DFT results

## C18H12N6O4Zn [C2]
r²SCAN+rVV10 results
density ρ: 1.75 g/cm^3